Computed values

triclinic PdAuF6 in P-1, triclinic
functional: r²SCAN shifted to the HSE06 gap
refractive index at long wavelengths: 2.28
electronic permittivity: 5.22
refractive index at 589 nm: 2.93
birefringence at long wavelengths: 0.474
birefringence at 589 nm: 1.290
onset of direct absorption at 1 per μm: 2.23 eV

monoclinic CsTiP2O7 in P21/c, monoclinic
functional: r²SCAN+U shifted to the HSE06 gap
refractive index at long wavelengths: 1.66
electronic permittivity: 2.76
refractive index at 589 nm: 1.68
birefringence at long wavelengths: 0.048
birefringence at 589 nm: 0.054
Abbe number: 49

C10H14O4 in C2
functional: r²SCAN+rVV10 shifted to the HSE06 gap
refractive index at long wavelengths: 1.60
electronic permittivity: 2.55
refractive index at 589 nm: 1.61
birefringence at long wavelengths: 0.032
birefringence at 589 nm: 0.033
Abbe number: 79

Mg4Te3S in Pmm2
functional: r²SCAN+rVV10 shifted to the HSE06 gap
refractive index at long wavelengths: 2.22
electronic permittivity: 4.94
refractive index at 589 nm: 2.34
birefringence at long wavelengths: 0.013
birefringence at 589 nm: 0.019
onset of direct absorption at 1 per μm: 3.10 eV

monoclinic manganese(II) phosphate fluoride in C2/c, monoclinic
functional: r²SCAN+U shifted to the HSE06 gap
refractive index at long wavelengths: 1.67
electronic permittivity: 2.77
refractive index at 589 nm: 1.68
birefringence at long wavelengths: 0.014
birefringence at 589 nm: 0.015
Abbe number: 62

rhombohedral K2ThW3O12 in R-3m, rhombohedral
functional: r²SCAN shifted to the HSE06 gap
refractive index at long wavelengths: 2.07
electronic permittivity: 4.27
refractive index at 589 nm: 2.15
birefringence at long wavelengths: 0.037
birefringence at 589 nm: 0.035
Abbe number: 17

monoclinic NaAgS5 in P2/c, monoclinic
functional: r²SCAN+rVV10 shifted to the HSE06 gap
refractive index at long wavelengths: 2.25
electronic permittivity: 5.08
refractive index at 589 nm: 2.41
birefringence at long wavelengths: 0.355
birefringence at 589 nm: 0.456
onset of direct absorption at 1 per μm: 2.38 eV

tetragonal Na2BaPu2O7 in I4/mmm, tetragonal
functional: r²SCAN shifted to the HSE06 gap
refractive index at long wavelengths: 2.05
electronic permittivity: 4.22
refractive index at 589 nm: 2.13
birefringence at long wavelengths: 0.034
birefringence at 589 nm: 0.030
onset of direct absorption at 1 per μm: 3.14 eV